a free-standing (011) film of 8 cation layers cut from polar orthorhombic (Pca21) ZrO2, polar axis c, with 1 HCl taken up on each face per 38 Å² cell / one-shot HSE06 on r2SCAN+rVV10 orbitals and geometries (remark: this method missed its lab check; it may have no barrier to the lower form; sensitive to the arrangement of H; only metastable; the k-mesh can miss a band edge) / ionisation energy (from the bulk band edge, polarization's positive face): 8.10 eV / ionisation energy (from the bulk band edge, polarization's negative face): 9.93 eV
free-standing (011) slab of polar orthorhombic (Pca21) HfO2 with 8 cation layers, c as the polar axis, uptake of 1 HF per surface in a 37 Å² cell / one-shot HSE06 on r2SCAN+rVV10 orbitals and geometries (remark: not checked against measurements; it may have no barrier to the lower form; sensitive to the arrangement of H; only metastable; the k-mesh can miss a band edge) / ionisation energy (polarization's positive face): 6.97 eV / ionisation energy (polarization's negative face): 9.24 eV / electron affinity (polarization's positive face): 2.45 eV / electron affinity (polarization's negative face): 4.71 eV / calculated band gap (counting any surface states): 4.53 eV
unsupported 5-cation-layer Hf0.5Zr0.5O2 (-111) slab cleaved from the monoclinic P21/c phase, ordering: alternating Hf/Zr planes, biaxial strain: -3%, adsorbates: none / r2SCAN+rVV10 (remark: the same calculation in HSE06 missed its lab check; the k-mesh can miss a band edge) / ionisation energy (from the bulk band edge, face with the higher vacuum level): 7.58 eV / ionisation energy (from the bulk band edge, face with the lower vacuum level): 7.50 eV